DFT results

At the PBEsol on HSE06 geometries level, Li on Ga's site in β-Ga2O3 in C2/m (charge 0, spin 1, on the Ga site with 4 O at a mean 1.84 Å, about C1 symmetry, nucleus: O with 2 Ga at 1.89 to 2.01 Å and 1 Li at 1.94 Å, 2.98 Å from the atom with the most spin) shows an isotropic ¹⁷O hyperfine coupling a of -15.4 MHz, an axial ¹⁷O hyperfine coupling b (A∥ = a + 2b) of -47.4 MHz, a quadrupole coupling eQVzz/h of ¹⁷O of -7.79 MHz and a net spin on the atom (in its Voronoi cell) of 0.635 electrons.